Sc3In5BAl3N12 (P31m, No. 157) by r²SCAN → hole mass (harmonic mean over directions) 0.852 m_e
InS (P6_3/mmc, No. 194) by LDA → hole mass (harmonic mean over directions) 0.211 m_e
Al4P2AsSb (Pmm2, No. 25) by PBEsol → hole mass (harmonic mean over directions) 0.364 m_e, shear modulus (Hill average) 39.02 GPa, Young's modulus (Hill average) 99.37 GPa, highest zone-centre vibration of the computed cell 399.4 cm⁻¹, Poisson's ratio (Hill average) 0.273, Vickers hardness (empirical estimate) 5.893 GPa
BaSrZrTiO6 (Pmmm) by optB88-vdW+U → hole mass (harmonic mean over directions) 1.299 m_e
Mo2S2SeTe (Cm, No. 8) by GLLB-SC → hole mass (harmonic mean over directions) 0.825 m_e
Ge2SnSiO8 (P1, No. 1) by PBEsol (remark: doubtful) → hole mass (harmonic mean over directions) 7.180 m_e
Sn3S4Se2 (Cm, No. 8) by PBE+D3(BJ) → hole mass (harmonic mean over directions) 1.112 m_e
ScIn2GaO6 (R3, No. 146) by PBEsol (remark: doubtful) → hole mass (harmonic mean over directions) 1.585 m_e